First-principles data

formula, symmetry, case, functional, remark, result
Ir3YB2, P6/mmm, "substitutional sulfur on the boron site (S_B), 1 out of 12", DFT (PBEsol), -, DOS near EF (about ±0.4 eV) 0.339 states/eV per atom
Ir2As2TeSe, P21, -, AM05, doubtful: it includes the strain energy of another functional's geometry, excess enthalpy over a mechanical mixture of P213 IrAsTe and P213 IrAsSe 27.00 meV atom⁻¹
Ca3Y3AsP2S3, Cm, -, r2SCAN+rVV10, -, V/N 23.4 Å3/atom
Y4Zr3O12, P-1, "P substituting for O (site 1 of 6), 1 in 24", r2SCAN meta-GGA, -, total spin magnetic moment of the cell 1 μB; maximum site-projected spin moment 0.428 μB
Ni3MgF8, R-3m, "two-dimensional structure, 2-layer stack", r2SCAN+rVV10, -, mean nearest-neighbour distance 2.000 Å; thickness d from the bottommost to the topmost atom 6.107 Å; mean interlayer d-spacing 4.152 Å
TiScSi, -, "(001) thin film, ~7 Å thick, indexed on the ordered crystal's axes", HSEsol, -, DOS near EF (about ±0.2 eV) 0.365 states/eV per atom
TiSi5C6, R3, "neutral C vacancy (site 1 of 4), 48-atom cell, from the pure elements", DFT (PBEsol), -, defect formation energy 2.17 eV
ordered Si3.5Ge1.5C2, R3, "substitutional nitrogen on the carbon site (N_C) (site 2 of 2), doped with 12.5% nitrogen", HSE06 hybrid DFT, -, calculated width of the largest electronic gap close to EF 1.102 eV; calculated E_gap (HOMO-LUMO) 0.000 eV
In4AuCu3AgPd3, P3m1, -, r2SCAN meta-GGA, -, DOS near EF (about ±0.4 eV) 0.311 states/eV per atom
Ir2MnHf3, P4/mmm, -, r2SCAN meta-GGA, -, DOS near EF (about ±0.2 eV) 0.381 states/eV per atom
MgCd4O5, I-4, "(100) surface, 15.7 Å film", HSE06 hybrid DFT, doubtful: it includes the strain energy of another functional's geometry, surface formation energy 1.59 J/m²
Cd2OSe, Pnma, -, r2SCAN meta-GGA, -, V/N 20.3 Å3/atom